Simulation summary

With PET-OMat-S+D3(BJ) (machine-learned potential), we obtain for CdI2-type SnSe₂ (uniaxially strained by -0.75% along [11̄00]) an E(ε) − E(0) of 0.397 meV atom⁻¹ and a longitudinal stress in uniaxial tension (+) or compression (−) of -0.678 GPa.
Calculations on tetragonal ZrO₂ with AM05 yield a shear modulus (VRH average) of 79.99 GPa, a Hill Young's modulus EH of 211.6 GPa, a C11 of 378.4 GPa, a C12 of 219.8 GPa and a C13 of 73.97 GPa. In the lab, ZrO2 (P42/nmc) shows a Young's modulus of 200 GPa (tetragonal (Y-TZP), ceramic, yttria-stabilised). In the lab, ZrO2 (baddeleyite, P21/c) shows a shear modulus of 97 GPa.
Calculations on HfTi4N5 (R-3m) with DFT-PBE yield a lowest ω_opt(Γ) (< 0 if imaginary) of 107.0 cm^-1.
Calculations on Hf4ZrW3C8 (Cm) with DFT-PBE yield a density of states N(E) averaged over approximately EF ± 0.4 eV of 0.257 states/eV per atom.
With DFT-PBE, we obtain for cubic AgAs₂ (Pa3̄, No. 205) a crystallographic density Dx of 6.730 g/cm^3, a mean distance to the closest neighbouring atom of 2.517 Å, a unit-cell parameter a of 6.336 Å and a min. NN distance for Ag of 2.656 Å.
With DFT-PBEsol, we obtain for Ga2AsSb (Pmn21) a shear modulus (VRH average) of 35.17 GPa, a Hill Young's modulus EH of 87.81 GPa, a ν_VRH of 0.248, a calculated Vickers hardness (empirical relation) of 5.310 GPa, a polycrystalline longitudinal elastic wave velocity vl of 4.385 km s⁻¹ and a shear sound speed (polycrystalline) of 2.537 km s⁻¹.
Calculations on Sr2ZrSnO6 (I4/m) (+1.5% biaxial strain in the (100) plane) with DFT-PBEsol yield an average volume per atom of 13.8 Å³ per atom.
Calculations on rhombohedral ordered AlP₀.₅As₀.₅ (R3̄m, No. 166) with GFN1-xTB (tight binding) (remark: without LO-TO splitting) yield an ω_max(Γ) of 273 cm^-1.